DFT results

tetragonal ordered Hf0.5Zr0.5TaGe (I4mm, No. 107) was studied in r2SCAN meta-GGA, where its near-Fermi-level density of states (DOS, window half-width ≈ 0.4 eV) equals 0.440 states/eV per atom. Sn substituting for Ga in La4Ga2Al (R-3m) (1 in 8) was studied in r2SCAN meta-GGA, where its energy of substitution equals -0.50 eV. Within HSE06 hybrid DFT, Nb substituting for Hf in HfRh3Ge2 (P63/mmc) (1 in 6) is found to have an energy of substitution of 1.54 eV. Within DFT (PBEsol), N_O (site 2 of 8) in monoclinic ordered Sn0.25Ge0.25Si0.5O2 (Pm, No. 6) (N doping level: 12.5%) (remark: doubtful) is found to have a calculated largest gap near EF of 0.859 eV. The (10-10) surface plane of hexagonal Ru3Sc3BP2 (P-62m, No. 189) (11.3 Å thick layer) was studied in r2SCAN+SOC, where its near-Fermi-level density of states (DOS, window half-width ≈ 0.2 eV) equals 0.431 states/eV per atom. A neutral Si-on-Mg antisite (next to 2 Mg, 8 Rh and 4 Si) in Mg2Rh3Si (Cmmm) (36-atom cell, from the pure elements) was studied in r2SCAN+SOC (remark: doubtful: it includes the strain energy of another functional's geometry), where its defect formation energy equals -0.75 eV. Neutral Ga_Al (3-fold site) in triclinic Al2Ga5N5P2 (P1, No. 1) (28-atom simulation cell, with respect to the elemental phases) was studied in r2SCAN+D3(BJ) (remark: doubtful: it includes the strain energy of another functional's geometry), where its defect formation energy equals 1.50 eV. Within PET-MAD-S 1.6 (machine-learned potential), Br_S (next to 1 Cd and 3 Hg) in tetragonal ordered Mg0.125Cd0.125Hg0.75S (P-42m, No. 111) (1/16 substitution) is found to have an energy of substitution of -0.49 eV. The (1 0 0) surface plane of tetragonal Sn2Ag2Ba (I4/mmm, No. 139) (7.2 Å thick layer) was studied in r2SCAN meta-GGA, where its near-Fermi-level density of states (DOS, window half-width ≈ 0.2 eV) equals 0.573 states/eV per atom. Cr_Si (site 2 of 2) in y-Y2Si2O7 (1/8 substitution) was studied in r2SCAN meta-GGA, where its total magnetic moment per cell equals 2 μ_B. Be substituting for Ge in β-MoGe2 (I4/mmm) (1 in 18) was studied in r2SCAN meta-GGA, where its unit-cell parameter a equals 3.298 angstrom, its lattice constant c equals 8.196 angstrom, its doped-site bond distance d_avg, averaged over the 10 nearest neighbours equals 2.669 angstrom and its relative change in volume per atom equals -1.233 %. Within HSE06 hybrid DFT, the (11-20) surface plane of hexagonal AuAgK2Te2 (P-6m2, No. 187) (7.0 Å thick layer) is found to have an electron affinity χ of 2.74 eV.